First-principles data

[DD-PBE0 on HSE06 geometries] diamond-cubic Ge (Fd-3m), Bi on Ge's site next to S on Ge's site, at the measured lattice, charge 0, spin 1/2, about Cs symmetry, nucleus: Ge with 4 Ge at 2.45 Å, 6.22 Å from the atom with the most spin (remark: this charge is never the stable one; sensitive to the k-mesh): spin density integrated over the atom's Voronoi cell = 0.008 electrons
[DFT (r2SCAN)] S substituting for Ru at the coincidence interface of RuAl(110) with O-terminated α-quartz SiO2(0001), substituting on the most open Ru site, one solute atom per 1.26 nm², matched at 10:6 surface cells, rotated by 0°, SiO2 strained by 1.1% and -1% (remark: not checked against measurements; an idealized interface, with no sites tried inside the SiO2; the partner has distorted; may not be fully relaxed; the host has moments that may be an artifact; the interface was relaxed in a higher electronic state): E_seg relative to a substitutional site in bulk RuAl (negative if bound) = -3.77 eV
[HSE06 on r2SCAN+rVV10 geometries] TiO2:Pb,F (rutile, 1 Pb_Ti + 2 F_O in 16 f.u.), space group C2, fully optimized lattice, most stable atomic arrangement found (remark: not checked against measurements; the rutile cell can't hold a distortion that may lower it): calculated energy band gap = 1.82 eV
[DFT (r2SCAN)] F interstitial at the coincidence-lattice interface between RuAl(110) and Ti(0001), areal solute density 1/1.26 nm⁻², commensurate 10:18 surface cells, θ = 5.3°, ε(Ti) = -2.2%, -4.2% (remark: not checked against measurements; an idealized interface, with no sites tried inside the Ti; a lower, rearranged form isn't counted; it has slipped into the other material's first layer): E_seg at the most stable site, relative to a bulk RuAl interstitial site (negative = bound) = -4.07 eV
[HISS] wurtzite GaN (P63mc), In on Ga's site next to interstitial N, net spin 2 μB at charge +1 and 1 μB at charge 0, in a metastable form at charge 0 (remark: the pair isn't bound at some charges; such barriers missed their lab check, and real ones can be far lower): ΔEb for hole capture, q = 0 (classical, from potential energy curves along the configuration coordinate) = 0.46 eV, non-radiative hole-capture barrier by Marcus theory, starting from charge state 0 = 0.48 eV
[ωB97M-V/SMD//B3LYP-D4 with no outer waters and a literature proton hydration energy] aqueous acid–base equilibrium [CeF4(H2O)4] ⇌ [CeF4(OH)(H2O)2]⁻ + H⁺ + H2O (remark: this method missed its lab check; the method's mean absolute error on like measurements is 4.1 log units): dissociation constant (pKa, 25 °C) = 5.7, ΔrG° at 25 °C = 32.7 kJ mol⁻¹
[rev-vdW-DF2//r2SCAN+rVV10] dimerized Si0.5Ge0.5(100)-2×1 with one H adsorbed at each end of every dimer, reaction Si-H* + Sn(NMe2)4 → Si-Sn(NMe2)3* + HNMe2 (ligand exchange on a hydrogen-ended surface), A = 1.22 nm² per surface cell (remark: not checked against measurements; includes a rearrangement after desorption; one random arrangement of the alloy): energy of desorption of the gaseous product = -0.11 eV
[DFT (r2SCAN)] indium gallium oxide (amorphous, 2 In per 1 Ga), In atom (bonded to 5 O and 1 H; to 5 O without the defect; 2.29 Å from the defect) at interstitial H (charge -1; as H on metal; nearest metals In at 1.9 Å, In at 2.3 Å, Ga at 3.0 Å, Ga at 3.1 Å and In at 3.2 Å) (remark: not checked against measurements; a learned potential made the glass; usually not the lowest form at this charge; without the cell's charged background, about 0.2 eV higher per unit of positive charge; with the core hole its sign may differ): initial-state indium 1s core-electron binding energy minus its mean value in the film without defects = 0.35 eV, initial-state In 1s core-level binding energy shift relative to the same atom in the defect-free structure = -0.23 eV
[RPBE//r2SCAN+rVV10] otherwise H-covered Si(001)-2×1, reaction SiH3Cl(g) → SiH2Cl* + H* (dissociative adsorption) at neighbouring atoms of two dimers in one row (bare Si and bare Si), 2.36 nm² cell (remark: r2SCAN+rVV10 missed its lab check on barriers; a barrierless path may exist): forward reaction barrier from the adsorbed state = -0.03 eV, transition state energy with respect to the isolated reactants = 0.07 eV, backward reaction barrier = 2.09 eV, overall reaction barrier, maximum energy rise from any state to a subsequent state = 0.10 eV
[r2SCAN+rVV10] SrTiO3 in the amorphous state, reaction Ti-O + HCl → Ti-Cl + H-O of one molecule with one Ti-O bond, a single Ti–O bond of 1.8 Å picked for a low-lying TS, where the attacked Ti has 5 O neighbours and the leaving O has 2 Ti and 1 Sr, inclined at 95° and 143° to the bond, in the reacted structure (remark: a learned potential made the glass; other bonds change too; the molecule falls apart with no barrier; the attacked bond doesn't fully break): net Bader charge of the titanium atom under attack = 2.25 e, partial charge (Bader) on the leaving O = -1.37 e, Bader charge of the chlorine from the molecule = -0.78 e, transferred-H Bader charge = 0.64 e
[r2SCAN ΔSCF on r2SCAN+rVV10 geometries] bare rutile TiO2(110), surface Ti atom (bonded to 5 O, and to N of the adsorbate; 0.9 Å below the adsorbate-free surface's top heavy atom) beside reacted Hf(NMe2)4 (split into C6H18HfN3 (on O and Ti) and C2H6N (on Ti)), coverage 0.87 per nm² (remark: its lab check passed, but had no case like this; other products may be lower; less sure, as electrons probably drifted into a level that the hole pulls down; less sure for a transition metal in a compound): ΔEB(Ti 2p3/2) relative to the substrate line = -0.38 eV, final-state relaxation term in BE(Ti 2p3/2) − BE(substrate Ti 2p3/2) = 0.05 eV
[optB88-vdW//rev-vdW-DF2] reaction SiH3N(CH3)2* → N(CH3)2* + SiH3* on Ni/Si-terminated NiSi(111) precovered with 3.5 N(CH3)2 per nm², in-plane cell area 1.16 nm² (remark: the same calculation in rev-vdW-DF2 missed its lab check on clean surfaces' barriers; an adsorbed state may be short-lived; the barrier may be far too high, as the path may not begin at the reactant's lowest pose; the layer rearranges into a higher form than its reference, and a lower one may exist; getting through the layer probably has a higher barrier): barrier height from the adsorbed reactant to the transition state = 1.00 eV
[RPBE at r2SCAN's lattice] cubic Sc2O3 (Ia-3), Al on Sc's site next to interstitial H, charge +1, C1 symmetry, local vibrational mode: the highest of 3, mainly a stretch of O-H (remark: rough, as the stretch pulls hard on its neighbours): harmonic vibrational frequency = 3095 cm^-1
[hybrid DFT (HSE06)] HfO2 (Pca21), F on O's site next to La on Hf's site, charge +1, spin 1/2, on the O site with 3 Hf at a mean 2.10 Å, about C1 symmetry, nucleus: O with 1 O at 2.07 Å, 2 Hf at 2.09 to 2.10 Å and 1 La at 2.31 Å, with the most spin (remark: a lower, rearranged state exists; the electron may be partly the host's own): ¹⁷O A-tensor eigenvalue of smallest magnitude = 25.0 MHz, oxygen-17 hyperfine interaction tensor eigenvalue with the middle absolute value = 26.0 MHz, ¹⁷O HFC principal value Aii (greatest in magnitude) = -232 MHz, core contribution to the ¹⁷O Fermi contact term = 73.6 MHz
[r2SCAN+rVV10] InGaZnO4 in the amorphous state, reaction Zn-O + CH3OH → Zn-OCH3 + H-O of one molecule with one Zn-O bond, at the bond with the lowest TS energy found (remark: barely checked against measurements; a learned potential made the glass; probably about 0.2 eV too low, to judge by coupled cluster on molecules; the search is unsure in glasses with a metal; the molecule may have easier ways to react; a higher saddle may lie on the way; includes the molecule's move from another atom, where it may react more easily): E_act with respect to the molecule's most favorable state next to the bond = 0.01 eV
[RPBE//rev-vdW-DF2] the reaction Al(CH3CH(CH2)CH3)Cl2* → AlCl2* + CH3CH(CH2)CH3* on Al-terminated D023-ZrAl3(110) (remark: this method puts whole depositions too far uphill): reaction energy relative to isolated adsorbed species, without coadsorbate interactions = 0.13 eV
[optB88-vdW//rev-vdW-DF2] the reaction AlH2(Me-amd)* → AlH(Me-amd)* + H* on Co(0001), Me-amd: N,N'-dimethylacetamidinate (remark: this method puts whole depositions too far uphill): reaction energy relative to isolated adsorbed species, without coadsorbate interactions = -0.70 eV
[PBEsol on HSE06 geometries] wurtzite aluminum nitride, germanium dopant on an aluminum site next to a zirconium dopant on an aluminum site, charge +1, spin 1/2, about Cs symmetry, nucleus: Ge with 4 N at 1.85 to 1.89 Å, part of the defect, 3.35 Å from the atom with the most spin (remark: this charge is never the stable one; the isotropic part lacks core polarization): isotropic ⁷³Ge hyperfine constant = -71.7 MHz, ⁷³Ge dipolar hyperfine constant T (A∥ = a_iso + 2T) = -0.99 MHz
[r2SCAN+rVV10//rev-vdW-DF2] CH3CH(CH3)OH* → CH3C(CH3)OH* + H* on Cp-precovered Ir(111) (1.9 Cp/nm²), in-plane cell area 1.61 nm² (remark: the same calculation in rev-vdW-DF2 missed its lab check on clean surfaces' barriers; the layer has a lower arrangement that the search missed; any barrier to entering the layer is left out): apparent activation energy relative to the gas-phase reactant = -0.07 eV
[harmonic transition-state theory on optB88-vdW//rev-vdW-DF2] reaction Cu(hfac)(vtms)* → Cu(vtms)* + hfac* on Al-terminated θ-CuAl2(001) precovered with 5.5 C2H5 per nm², 1.83 nm² cell, hfac: hexafluoroacetylacetonate, vtms: vinyltrimethylsilane, SiC5H12 (remark: the same calculation in rev-vdW-DF2 missed its lab check on clean surfaces' barriers; the surface itself rearranges; it may split as it lands; the layer rearranges into a higher form than its reference, and a lower one may exist; no saddle was found on the path; may be too fast, as any rise to the separated fragments isn't counted): log10 of the forward rate constant in s⁻¹ at 200 °C = -0.9, log10 of the forward rate constant in s⁻¹ at 300 °C = 1.2, log10 of the forward rate constant in s⁻¹ at 400 °C = 2.8
[DFT (r2SCAN)] amorphous In-Ga-Zn-O (In:Ga:Zn = 1:3:2), O atom (of those within 4 Å) whose 1s level changes most at an O vacancy (charge 0) (remark: such values missed their lab check; a learned potential made the glass; some sites include a lasting rearrangement of the glass): ¹⁷O NMR quadrupolar coupling magnitude abs(C_Q), averaged over 32 sites = 4.22 MHz, ¹⁷O NMR quadrupolar coupling magnitude abs(C_Q), lowest of 32 sites = 1.58 MHz, highest absolute value of C_Q(¹⁷O) across 32 sites = 6.15 MHz, site-to-site variation in the absolute ¹⁷O quadrupole coupling constant C_Q (1σ, 32 sites) = 1.30 MHz, average magnitude of C_Q = e²qQ/h for ¹⁷O over the 10 sites with a bonding environment of 2 Ga and 1 Zn = 4.94 MHz, average magnitude of C_Q = e²qQ/h for ¹⁷O over the 5 sites with a bonding environment of 1 Ga and 3 Zn = 3.35 MHz
[optB88-vdW//rev-vdW-DF2] elementary step SiH3CH3* ⟶ CH3* + SiH3* on CoSi2(111) (Si termination) precovered with 6.3 CH2CHCH2/nm², in-plane cell area 1.12 nm² (remark: the same calculation in rev-vdW-DF2 missed its lab check on clean surfaces' barriers; the surface itself rearranges; the layer rearranges into a higher form than its reference, and a lower one may exist; the barrier may be too high, as the path starts above the reactants' lowest state; a structure isn't fully relaxed; the search may have missed a lower arrangement of the layer; the barrier may be too low, as DFT didn't follow the whole path): reverse reaction barrier with respect to separately adsorbed products = 2.55 eV
[HSE06 ΔSCF] amorphous HfO2 film on amorphous InGaZn4O7, Ga atom (bonded to 4 O at 1.83 to 1.94 Å; 2.8 Å from the defect's centre; 4.4 Å into the amorphous InGaZn4O7 from the interface) at an O vacancy (charge +2; 2.7 Å into the amorphous InGaZn4O7 from the interface) in a stack (remark: atoms' shifts narrowly missed their lab check; one small model of the interface; includes a wider rearrangement of the stack): Ga 2p binding energy shift relative to the average inside the defect-free amorphous InGaZn4O7 = 0.20 eV
[rev-vdW-DF2] N(CH3)3 adsorbed on Al/Ru-terminated RuAl(110) (remark: this method missed its lab check): adsorption energy, with more negative values meaning stronger binding = -1.11 eV, E_form (ref. CH4(g), NH3(g), H2(g)) = 1.51 eV
[DD-PBE0] single water molecule introduced into a-Ga2O3 (remaining whole or reacting to form two -OH groups), mean of near-void sites, EF at the CBM, against H₂O vapour (remark: a learned potential made the glass; not checked against measurements, and a related check on crystals missed; without dispersion): E^f(q = 0) for the 2 OH configuration = -0.84 eV, formation energy of the undissociated molecule at charge 0 = -0.37 eV
[optB88-vdW//rev-vdW-DF2] SiHCl2 adsorbed on Si-terminated Mo3Si(110) precovered with 17.7 Mo per nm², 1.35 nm² cell (remark: the same calculation in rev-vdW-DF2 missed its lab check on clean surfaces; an adsorbed state may be short-lived): E_form (ref. HCl(g), SiH4(g), H2(g)) = -4.33 eV, change in adsorption energy relative to the clean surface (positive = weaker binding) = -1.49 eV
[DD-RSH-CAM] silicon carbodiimide nitride (Aea2), tantalum dopant on a silicon site (remark: a further charge may be stable; this method missed its lab check): highest stable defect charge state = 1 e
[hybrid DFT (HSE06)] V_Si near the interface of a pseudomorphic Si0.5Ge0.5 epilayer on Si(001), 2.0 Å into the Si from interface 1, at a site bonded to 4 Si, Fermi level at the VBM of Si0.5Ge0.5, against Si (remark: one site in one model; a nearby site is lower; a lower state of another sort isn't counted; not checked against measurements): formation energy (q = +2) = 4.86 eV, formation energy (q = +1) = 4.45 eV, formation energy (q = 0) = 4.02 eV, formation energy (q = -1) = 4.29 eV
[r2SCAN+rVV10] polar orthorhombic (Pca21) Hf0.5Zr0.5O2 with Tm on 6.25% of the cation sites and compensating vacancies on 1.56% of the O sites, 0 GPa, Hf15Zr15Tm2O63 quasirandom supercell, single configuration: volume per cation = 33.80 Å^3, mean anion polar displacement (fluorite reference) = 0.273 Å
[HSE06 ΔSCF on r2SCAN geometries] indium zinc oxide (amorphous, 1 In per 3 Zn), In atom (with a share of the trapped electrons; neighbours O at 2.12, 2.18, 2.28 and 2.30 Å; nearest metal Zn at 2.86 Å; 1.71 Å from the defect) at an O vacancy with one H 2.4 Å away (charge -1; as H on metal; the missing O was bonded to 1 In and 3 Zn; the metals nearest to the vacant site are In at 1.7 Å, Zn at 1.8 Å, Zn at 2.0 Å, Zn at 2.3 Å and In at 3.3 Å) (remark: not checked against measurements; a learned potential made the glass; it may ionize in a larger cell; metals trap two of the electrons, and in HSE06 such forms are almost never as stable as charge +1; without the cell's charged background, about 0.2 eV higher per unit of positive charge): In 3d core-level binding energy shift relative to the In average in the defect-free film = -0.99 eV
[DD-PBE0 on HSE06 geometries] 4H-silicon carbide, beryllium dopant on a silicon site, 4H polytype, charge -1, spin 1/2, on the hexagonal site of Si, about Cs symmetry, nucleus: C with 3 Si at 1.85 to 1.86 Å, with the most spin: isotropic ¹³C hyperfine coupling constant = 64.9 MHz, anisotropic ¹³C HFC A_aniso (A∥ = A_iso + 2A_aniso) = 49.6 MHz, spin density integrated over the atom's Voronoi cell = 0.537 electrons
[hybrid DFT (HSE06)] vacant O site near the interface of SiO2 on both polar faces of Al0.25Ga0.75N, interface 2, Al0.25Ga0.75N (000-1) (N face)/amorphous SiO2, d = 4.1 Å into the SiO2, site bonded to 2 Si atoms (remark: one site in one model; a metastable level; this method missed its lab check): vertical transition level relative to the valence band maximum of Al0.25Ga0.75N, q = +2 → +1 = 3.89 eV, relaxation energy after the vertical transition from charge +2 to +1 = 2.66 eV, configuration coordinate displacement ΔQ for the +2/+1 transition = 6.7 amu^½ Å